Within MACE-MPA-0 (machine-learned potential), NaSbO3 (Cmcm) is found to have a formation energy from the elements of -1.71 eV/atom.
Within r²SCAN, PtIrSi (F4̄3m) is found to have a formation energy from the elements of -0.73 eV/atom.
Within optB88-vdW, Ag₃Bi (Pm3̄m) (remark: doubtful: it includes the strain energy of another functional's geometry) is found to have a formation energy from the elements of 0.08 eV/atom.
Within MACE-MPA-0+D3(BJ) (machine-learned potential), AuCu₇O₄ (P2/m) (remark: doubtful: it relaxed to a cell whose proportions differ from the given one's by over 8%) is found to have a formation energy from the elements of -0.35 eV/atom.
Within SevenNet-0 (machine-learned potential), PbTiO₃ (Amm2) is found to have a formation energy from the elements of -2.35 eV/atom. In experiments on PbTiO3 (macedonite, P4mm), the formation enthalpy is -1198.7 kJ/mol (298.15 K).
Mg₆HgSn (P4/mmm) was studied in PBE, where its formation energy from the elements equals -0.14 eV/atom.
Within PET-OMAD-S (machine-learned potential), Ti₃Nb₂CN₄ (R3m) is found to have a formation energy from the elements of -1.47 eV/atom.
Within SevenNet-l3i5 (machine-learned potential), InGaScAlS6 (R3) is found to have a formation energy from the elements of -0.96 eV/atom.